Calculated properties

We ran a mean-field microkinetic model on rev-vdW-DF2 (worse than guessing on published processes) on CoSi thermal ALD with alternating CoCl<sub>2</sub> and Si<sub>2</sub>H<sub>6</sub> pulses, CoCl<sub>2</sub> first, on CoSi(100) with mixed Co–Si termination (doses: 10 Pa for 2 s then 100 Pa for 10 s, with 5 s purges) (remark: this model missed its lab check; growth from the precursor alone may be false; some by-products' volatility is assumed; whether it grows is reversed if a metal atom can join or leave the film with one halogen; no growth of CoSi; that may be false, as this functional puts deposition too far uphill; growth may be false, as a reactant would probably just condense) and found that its net Co atom uptake per ALD cycle at 100 °C is 0.016 atoms/nm² and its net Si atom uptake per ALD cycle at 100 °C is 0.033 atoms/nm². When thermal ALD of CoSi<sub>2</sub> on Si-terminated CoSi<sub>2</sub>(111) using Co(acac)2 followed by SiH<sub>2</sub>I<sub>2</sub> (doses: 10 Pa for 2 s then 100 Pa for 10 s, with 5 s purges, acac: acetylacetonate) is calculated with a mean-field microkinetic model on optB88-vdW//rev-vdW-DF2 (worse than guessing on published processes) (remark: this model missed its lab check; growth from the precursor alone may be false; the model has no sink for the precursor's carbon, so any that stays limits growth; saturation is unsure, as dense layers rebuild the surface; no growth of CoSi2, with solid SiO2 favoured; that may be false, as this functional puts deposition too far uphill), the net Co atom uptake per ALD cycle at 100 °C is 0.00 atoms/nm², the net Si atom uptake per ALD cycle at 100 °C is 0.00 atoms/nm², the net Co atom uptake per ALD cycle at 300 °C is 0.00 atoms/nm², the net Si atom uptake per ALD cycle at 300 °C is 0.00 atoms/nm², the net Co atom uptake per ALD cycle at 400 °C is 0.00 atoms/nm² and the net Si atom uptake per ALD cycle at 400 °C is 0.0050 atoms/nm². When thermal ALD of Co on Co(0001) using Co<sub>2</sub>(CO)<sub>8</sub> and H<sub>2</sub>O (doses: 10 Pa for 2 s then 100 Pa for 10 s, with 5 s purges) is calculated with a mean-field microkinetic model on optB88-vdW//rev-vdW-DF2 (worse than guessing on published processes) (remark: this model missed its lab check; the model has no sink for the precursor's carbon, so any that stays limits growth; unlimited, CVD-like growth from an endless supply of gas, with solid C favoured), the net Co atom uptake per ALD cycle at 300 °C is 170000 atoms/nm² and the net Co atom uptake per ALD cycle at 400 °C is 160000 atoms/nm².